{"formula": "borophosphosilicate glass (Si28B6P4O75, B:P:Si = 3:2:14)", "case": "reaction Si-O + H2S → Si-SH + H-O of one molecule with one Si-O bond, attack at the Si of one SiO4 unit, 1.62 Å bond taken as typical, leaving O shared by 2 Si with a bridging angle of 136°", "xc": "PBE0-D3(BJ) on r²SCAN+rVV10 geometries", "remark": "not checked against measurements; the glass is a bond-switching model", "energy of the molecule beside the bond before it reacts (relative to the free gas and the empty glass) [eV]": 0.48}
{"formula": "InGaZnO4 in non-crystalline form", "case": "reaction In-O + NH3 → In-NH2 + H-O of one molecule with one In-O bond, for one 2.09 Å bond chosen for a low-energy transition state, attacked In bonded to 5 O, leaving O bonded to 1 Zn and 2 In at 93° and 132° to that bond", "xc": "PBE0-D3(BJ) on r²SCAN+rVV10 geometries", "remark": "not checked against measurements; a learned potential made the glass; other bonds change too; the search is unsure in glasses with a metal; includes a lasting rearrangement of the glass", "energy of the molecule beside the bond before it reacts (relative to the free gas and the empty glass) [eV]": -0.17}
{"formula": "SrTiO3 in non-crystalline form", "case": "reaction Ti-O + NH3 → Ti-NH2 + H-O of one molecule with one Ti-O bond, local environment of one typical 1.78 Å bond: 4 O around the attacked Ti, 1 Ti and 3 Sr around the departing O, with angles of 99°, 108° and 133° to the bond at the latter", "xc": "r²SCAN on r²SCAN+rVV10 geometries", "remark": "not checked against measurements; a learned potential made the glass; other bonds change too; the search is unsure in glasses with a metal", "energy of the molecule beside the bond before it reacts (relative to the free gas and the empty glass) [eV]": 0.54}
{"formula": "Al3O3N in non-crystalline form", "case": "reaction Al-N + NH3 → Al-NH2 + H-N of one molecule with one Al-N bond, single typical site, bond length 1.92 Å, target Al coordination: 2 O and 2 N, leaving N coordination: 4 Al, angles to the bond at N: 100°, 101°, 113°", "xc": "r²SCAN on r²SCAN+rVV10 geometries", "remark": "not checked against measurements; a learned potential made the glass; other bonds change too; the search is unsure in glasses with a metal; includes a lasting rearrangement of the glass", "energy of the molecule beside the bond before it reacts (relative to the free gas and the empty glass) [eV]": 1.77}
{"formula": "La2Si2O7 in non-crystalline form", "case": "reaction Si-O + NH3 → Si-NH2 + H-O of one molecule with one Si-O bond, one bond selected for low product energy, r = 1.64 Å, CN(attacked Si) = 4 O, CN(leaving O) = 1 Si + 2 La, angles to the bond at the leaving atom 86° and 165°", "xc": "r²SCAN+rVV10", "remark": "not checked against measurements; a learned potential made the glass; other bonds change too; the search is unsure in glasses with a metal", "energy of the molecule beside the bond before it reacts (relative to the free gas and the empty glass) [eV]": -1.15}
{"formula": "amorphous WO3", "case": "reaction W-O + H2S → W-SH + H-O of one molecule with one W-O bond, at one 1.7 Å bond picked for a low transition state, with the attacked W bonded to 4 O, and the leaving O to 1 W", "xc": "rev-vdW-DF2 on r²SCAN+rVV10 geometries", "remark": "not checked against measurements; a learned potential made the glass; other bonds change too; its cells are open ones, with large voids; the search is unsure in glasses with a metal", "energy of the molecule beside the bond before it reacts (relative to the free gas and the empty glass) [eV]": -0.73}
{"formula": "HfAl2O5 in non-crystalline form", "case": "reaction Hf-O + NH3 → Hf-NH2 + H-O of one molecule with one Hf-O bond, for one 3.89 Å bond chosen for a low-energy transition state, attacked Hf bonded to 6 O, leaving O bonded to 1 Al and 2 Hf at 64°, 67° and 134° to that bond", "xc": "rev-vdW-DF2 on r²SCAN+rVV10 geometries", "remark": "not checked against measurements; a learned potential made the glass; other bonds change too; the search is unsure in glasses with a metal; counted from a lower form of the glass", "energy of the molecule beside the bond before it reacts (relative to the free gas and the empty glass) [eV]": -0.45}
{"formula": "amorphous SiC:H with a hydrogen content of 42 at.% (simulation cell Si40C44H60)", "case": "reaction Si-C + HCl → Si-Cl + H-C of one molecule with one Si-C bond, at one 1.89 Å Si–C bond chosen for a low-energy product, with the attacked Si bonded to 4 C and the leaving C bonded to 1 H and 3 Si at 84°, 113° and 116° to the bond", "xc": "r²SCAN on r²SCAN+rVV10 geometries", "remark": "not checked against measurements; the glass is a bond-switching model", "energy of the molecule beside the bond before it reacts (relative to the free gas and the empty glass) [eV]": 0.34}
{"formula": "amorphous GeSe2", "case": "reaction Se-Se + HBr → Se-Br + H-Se of one molecule with one Se-Se bond, at one 2.34 Å bond picked as typical, with the attacked Se bonded to 1 Se and 1 Ge, and the leaving Se to 1 Se and 1 Ge at an angle of 102° to the bond", "xc": "PBE0-D3(BJ) on r²SCAN+rVV10 geometries", "remark": "not checked against measurements; a learned potential made the glass", "energy of the molecule beside the bond before it reacts (relative to the free gas and the empty glass) [eV]": -0.58}
{"formula": "amorphous ZnSnO3", "case": "reaction Zn-O + H2O → Zn-OH + H-O of one molecule with one Zn-O bond, at one 2.06 Å bond picked as typical, with the attacked Zn bonded to 4 O, and the leaving O to 3 Zn and 1 Sn at angles of 86°, 109° and 118° to the bond", "xc": "PBE0-D3(BJ) on r²SCAN+rVV10 geometries", "remark": "not checked against measurements; a learned potential made the glass; other bonds change too; the search is unsure in glasses with a metal", "energy of the molecule beside the bond before it reacts (relative to the free gas and the empty glass) [eV]": 0.86}
{"formula": "amorphous GeS2", "case": "reaction S-S + NH3 → S-NH2 + H-S of one molecule with one S-S bond, at one 2.02 Å bond picked as typical, with the attacked S bonded to 1 S and 1 Ge, and the leaving S to 1 S and 1 Ge at an angle of 105° to the bond", "xc": "PBE0-D3(BJ) on r²SCAN+rVV10 geometries", "remark": "not checked against measurements; a learned potential made the glass", "energy of the molecule beside the bond before it reacts (relative to the free gas and the empty glass) [eV]": -0.35}
{"formula": "Si22C22O33H66 supercell representing low-k OSG (SiCOH) with one terminal methyl per Si", "case": "reaction Si-CH3 + CH3OH → Si-OCH3 + CH4 of one molecule with one Si-CH3 bond, one bond chosen for product stability, 1.85 Å long, coordination 3 O + 1 C at the attacked Si and 3 H + 1 Si at the leaving C, angles to the bond at that C 111°, 111°, 112°", "xc": "r²SCAN+rVV10", "remark": "not checked against measurements; the glass is a bond-switching model", "energy of the molecule beside the bond before it reacts (relative to the free gas and the empty glass) [eV]": -0.04}
{"formula": "hydrogenated amorphous silicon, with 10% H (modelled as H12Si108)", "case": "reaction Si-Si + H2S → Si-SH + H-Si of one molecule with one Si-Si bond, at one 2.29 Å bond picked as typical, with the attacked Si bonded to 1 H and 3 Si, and the leaving Si to 4 Si at angles of 103°, 113° and 123° to the bond", "xc": "rev-vdW-DF2 on r²SCAN+rVV10 geometries", "remark": "not checked against measurements; a learned potential made the glass; some cells of the glass have a lower form", "energy of the molecule beside the bond before it reacts (relative to the free gas and the empty glass) [eV]": 0.31}
{"formula": "silicon-rich a-SiN:H ([H] = 13 at.%, cell composition Si52N56H16)", "case": "reaction Si-H + H2 → Si-H + H2 of one molecule with one Si-H bond, at one 1.49 Å bond picked for a low transition state, with the attacked Si bonded to 1 H, 2 N and 1 Si, and the leaving H to 1 Si", "xc": "rev-vdW-DF2 on r²SCAN+rVV10 geometries", "remark": "not checked against measurements; the glass is a bond-switching model", "energy of the molecule beside the bond before it reacts (relative to the free gas and the empty glass) [eV]": -0.11}
{"formula": "SiOCN glass (H atomic fraction 11%, model stoichiometry Si40O40N18C10H14)", "case": "reaction Si-C + CH3OH → Si-OCH3 + H-C of one molecule with one Si-C bond, at one 1.98 Å Si–C bond chosen for both a low-energy transition state and a low-energy product, with the attacked Si bonded to 2 O, 1 N and 1 C and the leaving C bonded to 2 H and 2 Si at 97°, 109° and 140° to the bond", "xc": "r²SCAN on r²SCAN+rVV10 geometries", "remark": "not checked against measurements; the glass is a bond-switching model", "energy of the molecule beside the bond before it reacts (relative to the free gas and the empty glass) [eV]": 0.68}
{"formula": "Ta2O5 in non-crystalline form", "case": "reaction Ta-O + HBr → Ta-Br + H-O of one molecule with one Ta-O bond, for one 2.01 Å Ta–O bond chosen for its low-energy transition state, attacked Ta coordinated by 5 O, leaving O by 3 Ta, Ta–O–Ta angles 100° and 141° to that bond", "xc": "r²SCAN+rVV10", "remark": "not checked against measurements; a learned potential made the glass; the search is unsure in glasses with a metal", "energy of the molecule beside the bond before it reacts (relative to the free gas and the empty glass) [eV]": 0.30}
{"formula": "As2Se3 in non-crystalline form", "case": "reaction As-Se + H2 → As-H + H-Se of one molecule with one As-Se bond, for cleavage of one 2.67 Å bond selected for a low transition-state energy, where the attacked As has 3 Se neighbors and the departing Se has 2 As neighbors, with an As–Se–As angle of 108°", "xc": "PBE0-D3(BJ) on r²SCAN+rVV10 geometries", "remark": "not checked against measurements; a learned potential made the glass", "energy of the molecule beside the bond before it reacts (relative to the free gas and the empty glass) [eV]": 0.19}
{"formula": "Ga2O3 in non-crystalline form", "case": "reaction Ga-O + H2 → Ga-H + H-O of one molecule with one Ga-O bond, single site chosen for a low-energy TS and product: bond length 1.78 Å, Ga under attack bound to 4 O, departing O bound to 2 Ga with a bond angle of 140°", "xc": "PBE0-D3(BJ) on r²SCAN+rVV10 geometries", "remark": "not checked against measurements; a learned potential made the glass; the search is unsure in glasses with a metal", "energy of the molecule beside the bond before it reacts (relative to the free gas and the empty glass) [eV]": 0.20}
{"formula": "F-doped silicon oxide (SiOF) with 7 at.% F (amorphous Si36F8O68 model)", "case": "reaction Si-O + HBr → Si-Br + H-O of one molecule with one Si-O bond, attack at the Si of one SiO4 unit, 1.62 Å bond taken as typical, leaving O shared by 2 Si with a bridging angle of 150°", "xc": "r²SCAN+rVV10", "remark": "not checked against measurements; the glass is a bond-switching model", "energy of the molecule beside the bond before it reacts (relative to the free gas and the empty glass) [eV]": -0.14}
{"formula": "amorphous Hf2Si2O5N2", "case": "reaction Hf-N + HCl → Hf-Cl + H-N of one molecule with one Hf-N bond, at one 2.12 Å bond picked for a low transition state, with the attacked Hf bonded to 3 O and 2 N, and the leaving N to 1 Si and 2 Hf at angles of 99° and 135° to the bond", "xc": "r²SCAN on r²SCAN+rVV10 geometries", "remark": "not checked against measurements; a learned potential made the glass; the search is unsure in glasses with a metal", "energy of the molecule beside the bond before it reacts (relative to the free gas and the empty glass) [eV]": 0.62}
{"formula": "TiO2 in non-crystalline form", "case": "reaction Ti-O + CH3OH → Ti-OCH3 + H-O of one molecule with one Ti-O bond, bond selected as typical, Ti–O distance 1.96 Å, first shell of 6 O for the attacked Ti and 3 Ti for the leaving O, Ti–O–Ti angles involving the bond 99°, 102°", "xc": "rev-vdW-DF2 on r²SCAN+rVV10 geometries", "remark": "not checked against measurements; a learned potential made the glass; other bonds change too; the search is unsure in glasses with a metal", "energy of the molecule beside the bond before it reacts (relative to the free gas and the empty glass) [eV]": 0.21}
{"formula": "Zn2SiO4 in non-crystalline form", "case": "reaction Si-O + NH3 → Si-NH2 + H-O of one molecule with one Si-O bond, for one 1.63 Å Si–O bond chosen for a low-energy transition state, attacked Si bonded to 4 O, leaving O bonded to 1 Si and 2 Zn at 112° and 141° to that bond", "xc": "r²SCAN+rVV10", "remark": "not checked against measurements; a learned potential made the glass; other bonds change too; the search is unsure in glasses with a metal; includes a lasting rearrangement of the glass", "energy of the molecule beside the bond before it reacts (relative to the free gas and the empty glass) [eV]": -0.90}
{"formula": "GeO2 in non-crystalline form", "case": "reaction Ge-O + CH3OH → Ge-OCH3 + H-O of one molecule with one Ge-O bond, attack at the Ge of one GeO4 unit, 1.76 Å bond taken as typical, leaving O shared by 2 Ge with a bridging angle of 116°", "xc": "r²SCAN+rVV10", "remark": "not checked against measurements; a learned potential made the glass", "energy of the molecule beside the bond before it reacts (relative to the free gas and the empty glass) [eV]": -0.08}
{"formula": "glassy SiO2 of low density", "case": "reaction Si-O + H2 → Si-H + H-O of one molecule with one Si-O bond, for cleavage of one 1.62 Å bond selected for a low transition-state energy, where the attacked Si has 4 O neighbors and the departing O has 2 Si neighbors, with an Si–O–Si angle of 129°", "xc": "PBE0-D3(BJ) on r²SCAN+rVV10 geometries", "remark": "not checked against measurements; the glass is a bond-switching model", "energy of the molecule beside the bond before it reacts (relative to the free gas and the empty glass) [eV]": -0.12}
{"formula": "a-SiOC (9 at.% C, H-free, Si42C10O64 supercell)", "case": "reaction Si-O + CH3OH → Si-OCH3 + H-O of one molecule with one Si-O bond, at a typical Si–O–Si linkage of 129°, breaking bond 1.66 Å, target Si bonded to 3 O and 1 C, leaving O to 2 Si", "xc": "r²SCAN+rVV10", "remark": "not checked against measurements; the glass is a bond-switching model", "energy of the molecule beside the bond before it reacts (relative to the free gas and the empty glass) [eV]": -0.66}
{"formula": "OSG (SiCOH) with a Si-CH2-Si to Si-O-Si ratio of 1:3 (Si32C16O48H32 cell)", "case": "reaction Si-C + CH3OH → Si-OCH3 + H-C of one molecule with one Si-C bond, for one representative 1.86 Å Si–C bond, attacked Si coordinated by 2 O and 2 C, leaving C by 2 H and 2 Si, at 108°, 110° and 118° to the breaking bond", "xc": "r²SCAN on r²SCAN+rVV10 geometries", "remark": "not checked against measurements; the glass is a bond-switching model", "energy of the molecule beside the bond before it reacts (relative to the free gas and the empty glass) [eV]": -0.34}
{"formula": "LaAlO3 in non-crystalline form", "case": "reaction Al-O + H2O → Al-OH + H-O of one molecule with one Al-O bond, local environment of one typical 1.73 Å bond: 4 O around the attacked Al, 2 Al and 2 La around the departing O, with angles of 84°, 118° and 131° to the bond at the latter", "xc": "r²SCAN on r²SCAN+rVV10 geometries", "remark": "not checked against measurements; a learned potential made the glass; other bonds change too; the search is unsure in glasses with a metal", "energy of the molecule beside the bond before it reacts (relative to the free gas and the empty glass) [eV]": -0.19}
{"formula": "amorphous SiOₓ with x = 1.75 (modelled as Si40O70)", "case": "reaction Si-Si + HCl → Si-Cl + H-Si of one molecule with one Si-Si bond, at one 2.3 Å bond picked for a low product, with the attacked Si bonded to 3 O and 1 Si, and the leaving Si to 3 O and 1 Si at angles of 110°, 110° and 111° to the bond", "xc": "r²SCAN+rVV10", "remark": "not checked against measurements; the glass is a bond-switching model", "energy of the molecule beside the bond before it reacts (relative to the free gas and the empty glass) [eV]": -0.45}
{"formula": "Al2SiO5 in non-crystalline form", "case": "reaction Si-O + HCl → Si-Cl + H-O of one molecule with one Si-O bond, attack at the Si of one SiO4 unit, 1.63 Å bond taken as typical, leaving O shared by 2 Si with a bridging angle of 137°", "xc": "rev-vdW-DF2 on r²SCAN+rVV10 geometries", "remark": "not checked against measurements; a learned potential made the glass; other bonds change too; the search is unsure in glasses with a metal; includes a lasting rearrangement of the glass", "energy of the molecule beside the bond before it reacts (relative to the free gas and the empty glass) [eV]": 0.46}
{"formula": "glassy SiO_x at x = 1.5 (Si44O66 structural model)", "case": "reaction Si-Si + H2 → Si-H + H-Si of one molecule with one Si-Si bond, at one 2.36 Å Si–Si bond chosen for both a low-energy transition state and a low-energy product, with the attacked Si bonded to 2 O and 2 Si and the leaving Si bonded to 2 O and 2 Si at 100°, 101° and 108° to the bond", "xc": "PBE0-D3(BJ) on r²SCAN+rVV10 geometries", "remark": "not checked against measurements; the glass is a bond-switching model", "energy of the molecule beside the bond before it reacts (relative to the free gas and the empty glass) [eV]": 0.26}
{"formula": "amorphous SnO2", "case": "reaction Sn-O + H2O → Sn-OH + H-O of one molecule with one Sn-O bond, at one 1.93 Å bond picked for a low transition state, with the attacked Sn bonded to 5 O, and the leaving O to 2 Sn at an angle of 128° to the bond", "xc": "rev-vdW-DF2 on r²SCAN+rVV10 geometries", "remark": "not checked against measurements; a learned potential made the glass; the search is unsure in glasses with a metal", "energy of the molecule beside the bond before it reacts (relative to the free gas and the empty glass) [eV]": -0.19}
{"formula": "hydrogenated amorphous carbon with 36 atomic percent hydrogen (simulated as C96H54)", "case": "reaction C-C + HBr → C-Br + H-C of one molecule with one C-C bond, at one typical 1.57 Å bond, attacked C bonded to 1 H and 3 C, leaving C bonded to 4 C at 98°, 104° and 121° to the bond", "xc": "PBE0-D3(BJ) on r²SCAN+rVV10 geometries", "remark": "not checked against measurements; the glass is a bond-switching model", "energy of the molecule beside the bond before it reacts (relative to the free gas and the empty glass) [eV]": 1.28}